DFT results

r²SCAN+rVV10 run on a-In-Al-Mg-Sn-O (cation ratio In:Al:Mg:Sn = 48:28:12:12) (remark: a learned potential made the glass) finished: density = 5.553 g/cm³, Young's modulus = 118 GPa, mean coordination of the cations = 5.25, mean bond length = 2.045 Å, formation energy = -2.28 eV/atom
r2SCAN meta-GGA run on a-Al₂₇.₁Si₁₀.₆B₄.₇O₃₅.₂N₂₂.₅ (remark: a learned potential made the glass) finished: static dielectric constant = 7.66
r²SCAN with HSE06's shift run on amorphous germanium-tellurium-selenium (13 at.% Ge, 37 at.% Te and 50 at.% Se) (remark: a learned potential made the glass) finished: refractive index at 1550 nm = 3.568
r²SCAN+rVV10 run on a-Al-Si-Zr-O (cation ratio Al:Si:Zr = 50:35:15) (remark: a learned potential made the glass) finished: density = 3.111 g/cm³, Young's modulus = 109 GPa, mean coordination of the cations = 4.58, mean bond length = 1.819 Å, formation energy = -3.16 eV/atom
r2SCAN meta-GGA run on a-Hf₂₃.₉Ba₁₃.₉Al₂O₅₁.₂N₉ (remark: a learned potential made the glass) finished: static dielectric constant = 16.2
r2SCAN meta-GGA run on amorphous Hf70Te30 oxide (remark: a learned potential made the glass) finished: static dielectric constant = 18.4
r2SCAN meta-GGA run on amorphous germanium-selenium-sulfur (31 at.% Ge, 36 at.% Se and 33 at.% S) (remark: a learned potential made the glass) finished: static dielectric constant = 6.84
r²SCAN+rVV10 run on amorphous La60Si17Hf14Al9 oxide (remark: a learned potential made the glass) finished: density = 5.989 g/cm³, Young's modulus = 90.2 GPa, mean coordination of the cations = 6.15, mean bond length = 2.304 Å, formation energy = -3.61 eV/atom
r²SCAN+rVV10 run on amorphous indium-silicon-antimony-selenium (17 at.% In, 6 at.% Si, 20 at.% Sb and 57 at.% Se) (remark: a learned potential made the glass) finished: density = 5.096 g/cm³, Young's modulus = 24.6 GPa, mean coordination = 3.06, mean bond length = 2.631 Å, formation energy = -0.369 eV/atom
r²SCAN with HSE06's shift run on amorphous Si27Ge25P11Te37 (remark: a learned potential made the glass; this method failed a lab check: Tauc gap, between like materials) finished: theoretical Tauc gap = 0.627 eV
r²SCAN with HSE06's shift run on amorphous Sc-doped HfO₂ (9 cation % Sc) (remark: a learned potential made the glass) finished: theoretical Tauc gap = 5.52 eV, refractive index at 633 nm = 2.091
r2SCAN meta-GGA run on amorphous germanium-silicon-selenium-sulfur (15 at.% Ge, 19 at.% Si, 54 at.% Se and 12 at.% S) (remark: a learned potential made the glass) finished: static dielectric constant = 6.80
r²SCAN+rVV10 run on amorphous Zn42Ga30Sn28 oxide (remark: a learned potential made the glass) finished: density = 5.796 g/cm³, Young's modulus = 110 GPa, mean coordination of the cations = 4.84, mean bond length = 1.989 Å, formation energy = -1.76 eV/atom
r²SCAN+rVV10 run on a-B₀.₂₂₉C₀.₇₇₁:H (30 at.% H, 2.234 g/cc) (remark: a learned potential made the glass) finished: Young's modulus = 262 GPa, mean coordination = 3.74, mean bond length = 1.551 Å, formation energy = 0.272 eV/atom, pressure = 10 GPa
r2SCAN meta-GGA run on a-Zn-Al-O (cation ratio Zn:Al = 65:35) (remark: a learned potential made the glass) finished: static dielectric constant = 9.80
r2SCAN meta-GGA run on a-In-Sn-Zn-Ge-O (cation ratio In:Sn:Zn:Ge = 51:29:12:8) (remark: a learned potential made the glass) finished: static dielectric constant = 14.8
r²SCAN with HSE06's shift run on amorphous Ti/Nb-doped Ta₂O₅ (17 cation % Ti and 6 cation % Nb) (remark: a learned potential made the glass) finished: theoretical Tauc gap = 4.50 eV, refractive index at 633 nm = 2.140
r²SCAN+rVV10 run on a-IGTO (Sn:Ga:In = 55:32:13) (remark: a learned potential made the glass) finished: density = 6.212 g/cm³, Young's modulus = 124 GPa, mean coordination of the cations = 5.50, mean bond length = 2.037 Å, formation energy = -1.82 eV/atom
HSE06 hybrid DFT run on a-Al-La-Ta-Si-O (cation ratio Al:La:Ta:Si = 50:23:22:5) (remark: a learned potential made the glass) finished: theoretical gap with tail states = 5.15 eV
r2SCAN meta-GGA run on cobalt-boron-phosphorus metallic glass (68 at.% Co, 16 at.% B and 16 at.% P) (remark: a learned potential made the glass) finished: density = 7.803 g/cm³, mean coordination = 11.5, mean bond length = 2.393 Å, formation energy = -0.122 eV/atom
r²SCAN+rVV10 run on amorphous Ga14Si12S45Se29 (remark: a learned potential made the glass) finished: density = 3.054 g/cm³, Young's modulus = 16.5 GPa, mean coordination = 2.63, mean bond length = 2.255 Å, formation energy = -0.386 eV/atom
r²SCAN with HSE06's shift run on amorphous arsenic-antimony-tellurium (20 at.% As, 27 at.% Sb and 53 at.% Te) (remark: a learned potential made the glass) finished: refractive index at 1550 nm = 4.801
r²SCAN with HSE06's shift run on amorphous Hf79Zr11Lu10 oxide (remark: a learned potential made the glass) finished: theoretical Tauc gap = 5.37 eV, refractive index at 633 nm = 2.108
HSE06 hybrid DFT run on a-Si₃₂Sr₄O₅₆.₄N₇.₇ (remark: a learned potential made the glass) finished: theoretical gap with tail states = 4.55 eV